First-principles data

* Tl3AsSe2S (space group Cm), -1.6% uniaxial strain along [001]: PBE0@PBE calculated min. direct gap 2.076 eV
* Rb2Cs2Cl3Br (space group P4mm), +1.6% biaxial strain in the (100) plane: B3LYP calculated min. direct gap 6.061 eV
* Li2KBN2 (space group I4/mmm): HSE06@PBE calculated min. direct gap 5.338 eV
* PbSn2SeTe2 (space group P3m1): PBEsol (remark: doubtful: the gap is so narrow that the bands may be crossed or inverted) calculated min. direct gap 0.086 eV